Calculated properties

formula & space group & system & functional & remark & result \\
\hline
α-quartz GeO2 & P3121 & Mo substituting for Ge, 1 in 9 & optB86b-vdW+U & - & net spin moment of the cell 2 μB; largest spin moment on one atom 1.798 μB \\
ordered Cd$_{0.75}$Zn$_{0.25}$S & P3m1 & copper substitutional on zinc (CuZn) (site 1 of 2), substitution level 1/6 & PBEsol & doubtful: the moment doesn't fit the electron count, so bands are partly filled on this k-mesh & net spin moment of the cell 0.750 μB; largest spin moment on one atom 0.261 μB \\
AlB$_2$N$_3$ & - & oxygen substitutional on nitrogen (ON) in a sheet, x_O = 16.7% & PBEsol & - & net spin moment of the cell 1 μB; largest spin moment on one atom 0.087 μB \\
Ca$_2$GeS$_4$ & P2$_1$ & nitrogen substitutional on sulfur (NS) (site 3 of 4), substitution level 1/16 & PBEsol & - & net spin moment of the cell 1 μB; largest spin moment on one atom 0.472 μB \\
ordered CuAlS$_{0.5}$Te$_{1.5}$ & C2 & chlorine substitutional on sulfur (ClS), substitution level 1/4 & LDA & doubtful & net spin moment of the cell 0.211 μB; largest spin moment on one atom 0.060 μB \\
YTiSi$_2$O$_7$ & C2 & neutral vacant silicon site (VSi), 33-atom supercell & r2SCAN+D3(BJ) & - & net spin moment of the cell 1 μB; largest spin moment on one atom 0.585 μB \\
wurtzite CdS & P6$_3$mc & iron substitutional on cadmium (FeCd), substitution level 1/18 & BEEF-vdW & - & net spin moment of the cell 4.001 μB; largest spin moment on one atom 3.321 μB \\
CaGa2As2O7 & R32 & F substituting for O (2-fold site), 1 in 21 & PBEsol & - & net spin moment of the cell 0.999 μB; largest spin moment on one atom 0.052 μB \\
SrTa$_4$O$_{11}$ & P6$_3$22 & chromium substitutional on tantalum (CrTa) (site 1 of 2), substitution level 1/8 & PBEsol & - & net spin moment of the cell 1 μB; largest spin moment on one atom 0.914 μB \\
Bi2O2ClBr & - & neutral Br vacancy in a sheet, under -2% of biaxial strain in its plane, 24-atom cell & PBEsol & doubtful: the moment doesn't fit the electron count, so bands are partly filled on this k-mesh & net spin moment of the cell 0.778 μB; largest spin moment on one atom 0.037 μB \\
H$_3$SBr & R3m & neutral vacant hydrogen site (VH), 35-atom supercell & rVV10 & - & net spin moment of the cell 1 μB; largest spin moment on one atom 0.238 μB \\
wurtzite ZnS & P6$_3$mc & chromium substitutional on zinc (CrZn), substitution level 1/18 & r2SCAN & - & net spin moment of the cell 4 μB; largest spin moment on one atom 3.470 μB \\
CsAgZrF$_6$ & P312 & neutral vacant cesium site (VCs), 54-atom supercell & LDA & - & net spin moment of the cell 1 μB; largest spin moment on one atom 0.124 μB \\
Ru$_2$NiCu & P4/mmm & iron substitutional on copper (FeCu), substitution level 1/9 & PBEsol & doubtful & net spin moment of the cell 1.708 μB \\
kesterite Cu2ZnSnSe4 & I-4 & I substituting for Se, 1 in 20 & r2SCAN & doubtful & net spin moment of the cell 0.250 μB; largest spin moment on one atom 0.041 μB \\
LiCd$_2$GaS$_4$ & I$\bar{4}$2m & bismuth substitutional on cadmium (BiCd), substitution level 1/8 & TASK & - & net spin moment of the cell 1 μB; largest spin moment on one atom 0.389 μB \\
Ba$_2$TlNbO$_6$ & C2/m & phosphorus substitutional on oxygen (PO) (4-fold site), substitution level 1/24 & r2SCAN & - & net spin moment of the cell 1 μB; largest spin moment on one atom 0.476 μB \\
Mg$_3$BN$_3$ & P6$_3$/mmc & arsenic substitutional on magnesium (AsMg) (4-fold site), substitution level 1/18 & r2SCAN & doubtful: the moment doesn't fit the electron count, so bands are partly filled on this k-mesh & net spin moment of the cell 0.875 μB; largest spin moment on one atom 0.157 μB \\
geikielite (MgTiO3) & R-3 & Bi substituting for Ti, 1 in 8 & LDA & - & net spin moment of the cell 0.994 μB; largest spin moment on one atom 0.169 μB \\
gamma-Ni$_2$SiO$_4$ & - & carbon substitutional on oxygen (CO), x_C = 3.12% & LDA & doubtful: the moment doesn't fit the electron count, so bands are partly filled on this k-mesh & net spin moment of the cell 28.47 μB; largest spin moment on one atom 1.536 μB \\
TiSi$_2$C$_3$ & Cm & neutral vacant carbon site (VC) (site 2 of 6), 48-atom supercell & BEEF-vdW & - & net spin moment of the cell 2 μB; largest spin moment on one atom 0.500 μB \\
MnGa$_2$Se$_4$ & I$\bar{4}$ & germanium substitutional on gallium (GeGa) (site 2 of 2), x_Ge = 10% & r2SCAN & - & net spin moment of the cell 24 μB; largest spin moment on one atom 4.435 μB \\
K$_3$PtH$_5$ & P4/mbm & lithium substitutional on platinum (LiPt), substitution level 1/4 & SCAN & - & net spin moment of the cell 1 μB; largest spin moment on one atom 0.110 μB \\
2H-SnS$_2$ & - & vanadium substitutional on tin, substitution level 1/9 & PBEsol+SOC & doubtful & net spin moment of the cell 0.998 μB \\
beta-Y$_2$Si$_2$O$_7$ & - & tungsten substitutional on yttrium (WY), substitution level 1/6 & PBEsol & - & net spin moment of the cell 3 μB; largest spin moment on one atom 1.635 μB \\
HfTiSnS6 & P3m1 & neutral Hf vacancy, 36-atom cell & PBEsol & doubtful: the moment doesn't fit the electron count, so bands are partly filled on this k-mesh & net spin moment of the cell 0.668 μB; largest spin moment on one atom 0.185 μB \\
Sr$_2$SnO$_4$ & P4$_2$/ncm & rhenium substitutional on strontium (ReSr), substitution level 1/8 & MGGAC & - & net spin moment of the cell 3.007 μB; largest spin moment on one atom 2.368 μB \\
Mg$_6$SnO$_8$ & Fm$\bar{3}$m & gold substitutional on magnesium (AuMg), substitution level 1/24 & r2SCAN & - & net spin moment of the cell 1 μB; largest spin moment on one atom 0.519 μB \\
VSn$_3$S$_4$Se$_4$ & P2/m & antimony substitutional on sulfur (Sb$_\text{S}$) (next to 3 Sn), substitution level 1/8 & HSE06+D3(BJ) & - & net spin moment of the cell 2.907 μB; largest spin moment on one atom 1.776 μB \\
ReSSe & I$\bar{4}$m2 & neutral hydrogen in an interstitial position (H$_\text{i}$), 24-atom supercell & PBEsol & doubtful & net spin moment of the cell 0.007 μB; largest spin moment on one atom 0.001 μB \\
TlCoB$_2$O$_6$ & R$\bar{3}$ & manganese substitutional on cobalt (MnCo), substitution level 1/4 & MVS & doubtful: the cells may be in different spin or electronic states, so their differences needn't come from the stated change & net spin moment of the cell 14 μB; largest spin moment on one atom 3.093 μB \\
Sn$_5$Si$_7$ & Pmm2 & neutral vacant silicon site (VSi) (site 4 of 7), 24-atom supercell & PBEsol & - & net spin moment of the cell 0.084 μB; largest spin moment on one atom 0.008 μB \\